Simulation summary

compound & symmetry & method & result \\
\hline
La2FeO5 (lanthanum iron oxide) & No. 62 & r²SCAN+U & orbital-resolved DOS at E_F for La 5d (eV⁻¹ per La atom) 0.007; orbital-resolved DOS at E_F for La 4f (eV⁻¹ per La atom) 0.006; orbital-resolved DOS at E_F for Fe 3d (eV⁻¹ per Fe atom) 0.11; orbital-resolved DOS at E_F for O 2p (eV⁻¹ per O atom) 0.11 \\
intermetallic ScMg2Ag8 & No. 12 & DFT-r2SCAN & orbital-resolved DOS at E_F for Sc 3d (eV⁻¹ per Sc atom) 0.88; orbital-resolved DOS at E_F for Ag 4d (eV⁻¹ per Ag atom) 0.034 \\